{"formula": "hydroxylated (001) face of monoclinic-phase HfO2 bearing 7.6 bridging OH groups per square nanometer", "case": "O atom (in MoO2; bonded to Mo) of the adsorbed product of the step O-H* + O-MoO2Cl* → (O)2MoO2* + HCl (earlier: MoO2Cl2 binds at O-H and loses Cl as HCl), coverage 0.95 per nm²", "xc": "PBEsol ΔSCF on r2SCAN+rVV10 geometries", "remark": "its lab check passed, but had no case like this; the product may have lower forms", "O 1s binding energy (referenced to the vacuum level of the adsorbate-free surface, calibrated to one measured line) [eV]": 535.82, "O 1s core-level shift with respect to the substrate line [eV]": 0.42}
{"formula": "diamond-cubic Ge", "sg": "Fd-3m", "case": "N on Ge's site next to Si on Ge's site, in its lowest form at each charge", "xc": "DD-r2SCAN", "lowest principal value of the defect elastic dipole, q = +1, Fermi energy at the valence-band maximum (expansion positive) [eV]": -14.0, "intermediate principal double-force moment of the defect (elastic dipole, positive = expansive), charge +1, Fermi level at the top of the valence band [eV]": -12.2, "maximum eigenvalue of the elastic dipole tensor Pij for q = +1 and EF = E_VBM (positive = expansive) [eV]": -12.2}
{"formula": "amorphous oxide with a metal composition of In:Ga:Zn = 10:1:1", "case": "In atom (bonded to 5 O; 3.69 Å from the defect) at an O vacancy (charge 0; the missing O was bonded to 3 In and 1 Ga; nearest metals Ga at 1.7 Å, In at 1.9 Å, In at 2.4 Å, In at 2.9 Å and In at 3.5 Å)", "xc": "LAK on r2SCAN geometries", "remark": "such values missed their lab check, which had only other elements; a learned potential made the glass", "¹¹⁵In C_Q [MHz]": 159}
{"formula": "amorphous oxide with a metal composition of In:Ga:Zn = 3:1:1", "case": "In atom (neighbours O at 2.09, 2.09, 2.16 and 2.24 Å; H at 2.23 Å; nearest metal Ga at 2.83 Å; 2.1 Å from the defect) at an O vacancy with one H 3.0 Å away (charge 0; as H on metal; the missing O was bonded to 2 In, 1 Ga and 1 Zn; the metals nearest to the vacant site are In at 2.0 Å, In at 2.1 Å, In at 2.5 Å, Zn at 2.6 Å and Ga at 3.2 Å)", "xc": "HSE06 on r2SCAN geometries", "remark": "a learned potential made the glass; this form is never the stable one in HSE06", "s-orbital spin population in the atom's PAW sphere [electrons]": 0.051, "p component of the local spin magnetization in the PAW sphere [electrons]": 0.037, "l = 2 spin population in the atom's PAW augmentation sphere [electrons]": 0.010}
{"formula": "α-cristobalite SiO2(101) with 4.9 Q³ silanols/nm²", "case": "O atom (in C4H12NO3Si; bonded to 2 O) of the adsorbed product of the step O-SiH2(NEt2)* + O3 → O-SiH(NEt2)(OOOH)* (earlier: SiH2(NEt2)2 binds at O-H and loses NEt2 as HNEt2), coverage 0.61 per nm²", "xc": "r2SCAN ΔSCF on r2SCAN+rVV10 geometries", "remark": "not checked against measurements; the product may have lower forms; less sure, as electrons probably drifted into a level that the hole pulls down", "O 1s core-level shift relative to O bonded to 2 O in gas-phase O3 [eV]": -6.37, "ΔBE_fs(O 1s) relative to O bonded to 2 O in gas-phase O3 [eV]": -2.30}
{"formula": "Si vacancy with added H near the interface of HfSiO4 on Si(001)", "case": "3.1 Å into the Si from interface 1, the upper (001) face of Si against HfSiO4", "xc": "HSE06", "remark": "one site in one model; the defect moves or rebonds away from this site; its rebonding leaves an atom further out short of a bond; its depth differs with its charge", "net magnetic moment (spin only) in charge state +3 [μB]": 0.00, "length of the shortest bond formed by the H atom, with Si, charge state +3 [Å]": 1.612, "intrinsic atomic orbital charge, H atom, q = +3 [e]": -0.11}
{"formula": "gas-phase dissociative electron attachment e⁻ + SiF2(OSiMe3) → SiF(OSiMe3) + F⁻", "xc": "CCSD(T)//ωB97X-D3(BJ)", "remark": "not checked against measurements", "thermochemical threshold at 0 K [eV]": 1.23}
{"formula": "zircon (ZrSiO4)", "case": "aluminum-phosphorus pair (Al_Si–P_Si), in its lowest form at each charge", "xc": "HSEsol", "remark": "the supercell may bias an open shell's anisotropy; not checked against measurements", "strain derivative of the defect formation energy, dE_f/dε, for biaxial tension in the (001) plane, q = +1, EF at the VBM [meV/%]": -47, "rate of change of the formation energy with uniaxial-stress tensile strain along [100], q = +1, Fermi energy at the valence band edge, lowest value over orientations [meV/%]": -55, "upper limit over orientations of the formation energy vs. tensile strain slope, uniaxial stress along [100], charge +1, Fermi energy at the valence band edge [meV/%]": 11}
{"formula": "isolated Al adatom on clean anatase TiO2(101)", "xc": "PBEsol", "remark": "the same calculation in r2SCAN+rVV10 missed its lab check on barriers; the adatom is metastable, as it's lower once it enters or rearranges the surface; it lies within the top layers, so is no ordinary adatom", "lowest hopping diffusion barrier [eV]": 1.778, "adatom migration barrier for hopping in the second most favorable direction [eV]": 2.383}
{"formula": "metallic rhodium", "sg": "Fm-3m", "case": "ruthenium atoms randomly occupying rhodium lattice sites, 12.0 per 100 lattice sites", "xc": "PBEsol", "theoretical density [g/cm^3]": 12.7, "volume change relative to the perfect crystal with the same number of lattice sites (uncertainty at least 0.5 percentage points) [%]": -0.2}
{"formula": "ordered Hf0.5Zr0.5O2", "sg": "Pc", "case": "aluminum-vacancy pair (Al_Zr–V_O), polar orthorhombic phase, Hf and Zr in alternate (001) planes, charge 0, spin 1/2, on the O site with 2 Hf and 2 Zr at a mean 2.19 Å, about C1 symmetry, nucleus: Zr with 6 O at 2.04 to 2.24 Å, with the most spin", "xc": "HSE06", "remark": "not checked against measurements", "e²qQ/h (⁹¹Zr) [MHz]": -46.0, "nuclear quadrupole coupling asymmetry η": 0.37}
{"formula": "interstitial Ag in Si-rich a-SiN:H (13 at.% H)", "case": "charge -1, Fermi level at mid-gap, mean over cells' lowest sites", "xc": "DD-PBE0 on r2SCAN geometries", "remark": "not checked against measurements; the glass is a bond-switching model", "incorporation energy relative to an isolated Ag atom [eV]": -0.64}
{"formula": "diamond cubic Si", "sg": "Fd-3m", "case": "As on Si's site next to Te on Si's site, net spin 1 μB at charge +2 and 0 μB at charge +1", "xc": "HISS", "remark": "it has rearranged away from the named sites; the pair isn't bound at some charges; other motions may carry the capture; one vibration describes it poorly; such barriers missed their lab check, and real ones can be far lower", "Marcus barrier height for electron trapping at the defect with charge +2 [eV]": 0.39}
{"formula": "In-Zn-O in the amorphous phase (In:Zn at. ratio 1:5)", "case": "O atom (bonded to 1 In and 3 Zn; 3.10 Å from the defect) at an O vacancy holding one H (charge +1; as H on metal; the missing O was bonded to 1 In and 3 Zn; nearest metals Zn at 2.1 Å, Zn at 2.2 Å, Zn at 2.4 Å, In at 2.4 Å and Zn at 3.1 Å)", "xc": "LAK on r2SCAN geometries", "remark": "such values missed their lab check; a learned potential made the glass", "¹⁷O QCC (C_Q) [MHz]": -2.87}
{"formula": "a Si dangling bond (backed by two Si and one O) near the interface of HfO2 on Si(001)", "case": "0.6 Å into the Si from interface 2, the lower (001) face of Si against HfO2, total charge 0, reaction: among the atoms of Si• + HF, a step that breaks Hf-F and O-Hf and forms Si-F", "xc": "HSE06", "remark": "one path at one site in one model; the reactants have a lower arrangement; not checked against measurements", "initial-state energy, EIS, with the lone neutral dangling bond and HF in the gas phase as the energy zero [eV]": -0.41}
{"formula": "splitting of Co(CH2CHCH2)(CO)2* into Co(CO)2* + CH2CHCH2* on the mixed cobalt/silicon-terminated CoSi2(110) surface", "xc": "harmonic transition-state theory on rev-vdW-DF2", "remark": "this method missed its lab check on barriers; the barrier may be too low, as DFT didn't follow the whole path", "200 °C forward rate constant, log10(k/s⁻¹)": 6.3, "300 °C forward rate constant, log10(k/s⁻¹)": 7.6, "400 °C forward rate constant, log10(k/s⁻¹)": 8.5, "log10 of the reverse rate constant in s⁻¹ at 300 °C, per site at unit coverages": 5.0}
{"formula": "zincblende carborundum", "case": "manganese replacing silicon (Mn_Si), 3C polytype, charge 0, spin 3/2, about Cs symmetry, nucleus: Si with 4 C at 1.88 to 1.89 Å, 3.09 Å from the atom with the most spin, mean of 2 alike, the lower in isotropic coupling's size of 2 such", "xc": "PBEsol on HSE06 geometries", "remark": "the isotropic part lacks core polarization", "isotropic ²⁹Si hyperfine parameter A_iso [MHz]": -9.39, "b(²⁹Si) (A∥ = a + 2b) [MHz]": -0.76}
{"formula": "alpha-phase Al2O3 with a clean exposed (0001) plane", "case": "ordered monolayer of the phosphonic acid C6H2F5O3P (R-PO(OH)2 → RPO3H* + H*, R = pentafluorophenyl, H* on a surface anion)", "xc": "rev-vdW-DF2", "remark": "not checked against measurements; a small difference, which magnifies errors; at one density or more, protons moved, so the layer isn't quite the equation's product; at one density or more, includes a rearrangement of the surface", "differential reaction energy per molecule from 2.04 to 2.56 molecules/nm² (negative = favorable) [eV]": -5.5, "differential reaction energy per molecule from 2.56 to 3.41 molecules/nm² (negative = favorable) [eV]": -2.1}
{"formula": "amorphous In-Zn oxide (In:Zn = 1:1)", "case": "O atom (bonded to 3 In; to 4 In without the defect; 3.27 Å from the defect) at interstitial H (charge -1; as a hydroxyl; nearest metals Zn at 2.3 Å, Zn at 2.5 Å, In at 2.8 Å, Zn at 3.3 Å and In at 3.3 Å)", "xc": "r2SCAN", "remark": "such values missed their lab check; a learned potential made the glass; it may ionize in a larger cell; metals trap two of the electrons, and in HSE06 such forms are almost never as stable as charge +1", "¹⁷O QCC (C_Q) [MHz]": 4.42, "asymmetry parameter of the nuclear quadrupole interaction": 0.50}
{"formula": "In2O3 (amorphous)", "case": "O atom (bonded to 3 In; 3.21 Å from the defect) at an O vacancy holding one H (charge +1; as H on metal; the missing O was bonded to 4 In; nearest metals In at 2.1 Å, In at 2.1 Å, In at 2.4 Å, In at 2.5 Å and In at 3.5 Å)", "xc": "r2SCAN", "remark": "such values missed their lab check; a learned potential made the glass", "¹⁷O QCC (C_Q) [MHz]": 5.81, "asymmetry parameter of the nuclear quadrupole interaction": 0.32}
{"formula": "V_O near the a-HfO2/1L-WSe2 interface", "case": "4.6 Å into the amorphous HfO2 from interface 1, at a site bonded to 4 Hf", "xc": "HISS", "remark": "one site in one model; a metastable level in HSE06; the same calculation in HSE06 missed its lab check", "(+1/0) charge transition level above the VBM of monolayer WSe2 [eV]": 1.67}
{"formula": "Hf-O bond-breaking step in the wet etch of Hf(OSiH3)2(OH)-OSiH3 (cluster model of Hf silicate) by aqueous HF with H3O⁺", "case": "3 further explicit waters, etchant at 1 mol/L, its parts already together, an alternative to the lowest path found, a path on which the metal first binds the new group", "xc": "ωB97M-V/SMD//B3LYP-D4", "remark": "this method missed its lab check; the metal has fewer neighbors than in many solids, so may react far more easily than its film; the metal may hold too few waters; ωB97M-V's barriers on metals are below measured ones; forms with a further bridge, which can be much lower, were left out", "Gibbs free energy barrier at 25 °C (largest rise from the reactants or any preceding minimum) [kJ mol⁻¹]": 30.6}
{"formula": "the reactant complex of the gas-phase abstraction Rh(MeCp)(chd) + F → Rh(cyclo[C(CH2)CHCHCHCH])(chd) + HF", "case": "doublet; chd: 1,3-cyclohexadiene", "xc": "PW6B95-D3(BJ)//ωB97X-D3(BJ)", "remark": "not checked against measurements", "298 K enthalpy referenced to the isolated reactants [kJ mol⁻¹]": -209.3}
{"formula": "C₃≡Si• centre near the nitrided SiO2/4H-SiC interfaces on the polar faces", "case": "0.7 Å into the 4H-SiC from interface 1, the Si face, (0001), of 4H-SiC against nitrided SiO2, total charge 0, reaction: Si• + H2S → Si-SH + H", "xc": "r2SCAN", "remark": "one path at one site in one model; the bonds that change differ from those named; the end was held apart, and is no minimum; not checked against measurements", "energy difference between final and initial states, E_f − Ei [eV]": 0.19}
{"formula": "gaseous RhMe", "case": "name: methylrhodium", "xc": "G0W0@ωB97X-D3(BJ)//ωB97X-D3(BJ)", "remark": "not checked against measurements; a ground state's spin is unsure", "binding energy of occupied level 7 counted down from the HOMO, degenerate levels counted once [eV]": 10.3, "binding energy of occupied level 8 counted down from the HOMO, degenerate levels counted once [eV]": 10.9, "binding energy of occupied level 9 counted down from the HOMO, degenerate levels counted once [eV]": 13.4, "binding energy of occupied level 10 counted down from the HOMO, degenerate levels counted once [eV]": 21.1}
{"formula": "amorphous phase of SrTiO3", "case": "reaction Ti-O + H2 → Ti-H + H-O of one molecule with one Ti-O bond, mean over 3 typical bonds", "xc": "r2SCAN+rVV10", "remark": "this method missed its lab check on reaction energies; a learned potential made the glass; the search is unsure in glasses with a metal; reducing the cations instead may be far more favourable; at some sites the attacked bond doesn't fully break", "product-state energy with the free molecule plus empty glass as the zero of energy (negative = more stable) [eV]": 1.10}
{"formula": "HCl* on Al-terminated D0₂₃ (tI16) ZrAl3(110)", "xc": "optB88-vdW//rev-vdW-DF2", "remark": "the same calculation in rev-vdW-DF2 missed its lab check on binding energies", "adsorption Gibbs free energy ΔG_ads(T, p) at T = 200 °C and p = 10 Pa, harmonic approximation [eV]": 0.64, "adsorption Gibbs free energy ΔG_ads(T, p) at T = 300 °C and p = 10 Pa, harmonic approximation [eV]": 0.83, "adsorption Gibbs free energy ΔG_ads(T, p) at T = 400 °C and p = 10 Pa, harmonic approximation [eV]": 1.01}
{"formula": "gaseous Pt(CH3CH2O)Cl(CO)2", "xc": "ωB97X-D3(BJ)", "dipole moment [D]": 3.75}
{"formula": "initially bare W(110), after adding 7.1 Cl per nm²", "case": "one impact of a neutral 25 eV Ar atom, incident along the normal, aimed at a point 0.1 Å from the highest atom, which is Cl, on a line that passes 0.08 Å from Cl 1.9 Å above the top and 1.30 Å from W 0.1 Å below the top, slab at 0 K, at the moment of the greatest force on the projectile", "xc": "r2SCAN", "remark": "not checked against measurements; one trajectory, not a mean", "potential energy V (zero for the slab at rest with the projectile far away) [eV]": 12.53}
{"formula": "amorphous Si3N4 bearing fluorine and NH in a rearranged geometry", "case": "one impact of a neutral 25 eV H atom, incident along the normal, aimed at a point 0.1 Å from the highest Si atom, on a line that passes 0.69 Å from F 0.6 Å above the top and 0.10 Å from Si 0.8 Å below the top, slab at 0 K, depths below the host's highest atom, negative above it", "xc": "r2SCAN molecular dynamics", "remark": "one trajectory, not a mean; a learned potential made the glass", "nearest-neighbor distance of the projectile at t = 6.1 fs [Å]": 0.95, "nearest-neighbor distance of the projectile at t = 7.1 fs [Å]": 1.05, "nearest-neighbor distance of the projectile at t = 9.1 fs [Å]": 1.45, "nearest-neighbor distance of the projectile at t = 11.8 fs [Å]": 0.77, "nearest-neighbor distance of the projectile at t = 14.9 fs [Å]": 1.66, "nearest-neighbor distance of the projectile at t = 16.9 fs [Å]": 2.73}
{"formula": "cubic yttrium(III) oxide", "case": "aluminum-hydrogen pair (Al_Y–H_i), charge +2, spin 1/2, on the Y site with 6 O at a mean 2.28 Å, about C1 symmetry, nucleus: Y with 6 O at 2.23 to 2.37 Å, 2.25 Å from the atom with the most spin", "xc": "DD-PBE0 on HSE06 geometries", "remark": "the isotropic part lacks core polarization", "A_iso(⁸⁹Y) [MHz]": 8.57, "Y-89 axial HFCC b (A∥ = a_iso + 2b) [MHz]": 0.18}
{"formula": "wurtzite zinc(II) oxide", "sg": "P63mc", "case": "silicon-vacancy pair (Si_Zn–V_O), net spin 1 μB at charge +3 and 0 μB at charge +2", "xc": "r2SCAN", "remark": "one charge is never the lowest (negative U); the pair isn't bound at some charges; such barriers missed their lab check, and real ones can be far lower", "Marcus barrier height for electron trapping at the defect with charge +3 [eV]": 0.01, "classical hole trapping barrier from configuration-coordinate potential energy curves, defect charge +2 before capture [eV]": 0.12, "Marcus barrier for hole capture in charge state +2 [eV]": 0.11}